harmonic transition-state theory on RPBE//rev-vdW-DF2 predicts that the reaction NiCp2* → Ni(cyclo[CCHCHCHCH])(Cp)* + H* on Ni/Si-terminated NiSi(111) has a log10 of the forward rate coefficient in s⁻¹ at 200 °C of 2.3, a log10 of the forward rate coefficient in s⁻¹ at 300 °C of 4.2, a log10 of the forward rate coefficient in s⁻¹ at 400 °C of 5.5, a log10 of the backward rate constant in site⁻¹ s⁻¹ at 300 °C and unit coverages of -7.4 and a log10 of the reactive sticking probability at 300 °C of -9.3. harmonic transition-state theory on r2SCAN+rVV10//rev-vdW-DF2 gives the reaction chain-C6* → CCCCC* + C* on Ru/Si-terminated CsCl-type RuSi(110) (chain-C6: a chain of bare carbon atoms) (remark: the same calculation in rev-vdW-DF2 missed its lab check on barriers; the surface itself rearranges; a much lower path may exist) a log10 of the forward rate coefficient in s⁻¹ at 200 °C of -9.5, a log10 of the forward rate coefficient in s⁻¹ at 300 °C of -5.6, a log10 of the forward rate coefficient in s⁻¹ at 400 °C of -2.8 and a log10 of the backward rate constant in site⁻¹ s⁻¹ at 300 °C and unit coverages of -1.4. harmonic transition-state theory on rev-vdW-DF2 predicts that CC(O)CHC(CF₃)O(ads) → CHC(CF₃)O(ads) + CCO(ads) on Ru(0001) (remark: this method missed its lab check on barriers) has a log10 of the forward rate coefficient in s⁻¹ at 200 °C of 9.2, a log10 of the forward rate coefficient in s⁻¹ at 300 °C of 10.1, a log10 of the forward rate coefficient in s⁻¹ at 400 °C of 10.7 and a log10 of the backward rate constant in site⁻¹ s⁻¹ at 300 °C and unit coverages of 3.9. harmonic transition-state theory on r2SCAN+rVV10//rev-vdW-DF2 gives CH₃C(CH₃)O* → CH₃CCH₃* + O* on N/Ti-terminated TiN(100) (remark: the same calculation in rev-vdW-DF2 missed its lab check on barriers) a log10 of the forward rate coefficient in s⁻¹ at 200 °C of 4.9, a log10 of the forward rate coefficient in s⁻¹ at 300 °C of 6.4, a log10 of the forward rate coefficient in s⁻¹ at 400 °C of 7.5, a log10 of the backward rate constant in site⁻¹ s⁻¹ at 300 °C and unit coverages of 10.5 and a log10 of the reactive sticking probability at 300 °C of -0.9. harmonic transition-state theory on optB88-vdW//rev-vdW-DF2 predicts that *CH₃CH → *CH₃C + *H on Mo₅Si₃(110) (Si-terminated) (remark: the same calculation in rev-vdW-DF2 missed its lab check on barriers) has a log10 of the forward rate coefficient in s⁻¹ at 200 °C of 7.6, a log10 of the forward rate coefficient in s⁻¹ at 300 °C of 8.6, a log10 of the forward rate coefficient in s⁻¹ at 400 °C of 9.2 and a log10 of the backward rate constant in site⁻¹ s⁻¹ at 300 °C and unit coverages of 4.7. harmonic transition-state theory on optB88-vdW//rev-vdW-DF2 gives the reaction H2O* + Cl* → HCl* + OH* on Si/Ti-terminated C54-TiSi2(131) (axes a < b < c) (remark: the same calculation in rev-vdW-DF2 missed its lab check on barriers; freeing the products takes more than this barrier; a reactant or product has no intact minimum) a lg(k_f/s⁻¹) at 200 °C, site-normalised, unit coverages of 0.1, a lg(k_f/s⁻¹) at 300 °C, site-normalised, unit coverages of 2.3 and a lg(k_f/s⁻¹) at 400 °C, site-normalised, unit coverages of 3.8. harmonic transition-state theory on r2SCAN+rVV10//rev-vdW-DF2 gives CH₂NH_ad → CHNH_ad + H_ad on Al-terminated γ-TiAl (110) (remark: the same calculation in rev-vdW-DF2 missed its lab check on barriers; the slab's lower magnetic state isn't used) a log10 of the forward rate coefficient in s⁻¹ at 200 °C of 10.3, a log10 of the forward rate coefficient in s⁻¹ at 300 °C of 10.9, a log10 of the forward rate coefficient in s⁻¹ at 400 °C of 11.2, a log10 of the backward rate constant in site⁻¹ s⁻¹ at 300 °C and unit coverages of 6.2 and a log10 of the reactive sticking probability at 300 °C of 0.0. harmonic transition-state theory on rev-vdW-DF2 gives the reaction NHNH* → NHN* + H* on Rh(211) (remark: this method missed its lab check on barriers) a log10 of the forward rate coefficient in s⁻¹ at 200 °C of 4.7, a log10 of the forward rate coefficient in s⁻¹ at 300 °C of 6.3, a log10 of the forward rate coefficient in s⁻¹ at 400 °C of 7.4, a log10 of the backward rate constant in site⁻¹ s⁻¹ at 300 °C and unit coverages of 2.2 and a log10 of the reactive sticking probability at 300 °C of 0.0. harmonic transition-state theory on rev-vdW-DF2 gives the reaction Al(hfac)(CH3)* → Al(hfac)* + CH3* on Cu(111) (hfac: hexafluoroacetylacetonate) (remark: this method missed its lab check on barriers) a log10 of the forward rate coefficient in s⁻¹ at 200 °C of 2.8, a log10 of the forward rate coefficient in s⁻¹ at 300 °C of 4.4, a log10 of the forward rate coefficient in s⁻¹ at 400 °C of 5.6 and a log10 of the backward rate constant in site⁻¹ s⁻¹ at 300 °C and unit coverages of 10.6. harmonic transition-state theory on optB88-vdW//rev-vdW-DF2 gives the fragmentation of adsorbed CH₂NC(CH₂)N into CH₂CN and CH₂N adspecies on Si-terminated NiSi₂(111) (remark: the same calculation in rev-vdW-DF2 missed its lab check on barriers) a log10 of the forward rate coefficient in s⁻¹ at 200 °C of 8.0, a log10 of the forward rate coefficient in s⁻¹ at 300 °C of 9.1, a log10 of the forward rate coefficient in s⁻¹ at 400 °C of 9.9 and a log10 of the backward rate constant in site⁻¹ s⁻¹ at 300 °C and unit coverages of 9.1. harmonic transition-state theory on rev-vdW-DF2 gives the reaction SiH3Br* → SiH3* + Br* on Si-terminated TaSi2(10-12) (remark: this method missed its lab check on barriers; it probably has a faster way to split) a log10 of the forward rate coefficient in s⁻¹ at 200 °C of 9.0, a log10 of the forward rate coefficient in s⁻¹ at 300 °C of 9.5, a log10 of the forward rate coefficient in s⁻¹ at 400 °C of 9.9, a log10 of the backward rate constant in site⁻¹ s⁻¹ at 300 °C and unit coverages of -0.2 and a log10 of the reactive sticking probability at 300 °C of -2.9. harmonic transition-state theory on RPBE//rev-vdW-DF2 predicts that CHCHCHC(a) → CCHCHC(a) + H(a) on the Al-terminated (001) face of θ-CuAl₂ has a log10 of the forward rate coefficient in s⁻¹ at 200 °C of 0.6, a log10 of the forward rate coefficient in s⁻¹ at 300 °C of 2.8, a log10 of the forward rate coefficient in s⁻¹ at 400 °C of 4.4 and a log10 of the backward rate constant in site⁻¹ s⁻¹ at 300 °C and unit coverages of 5.5.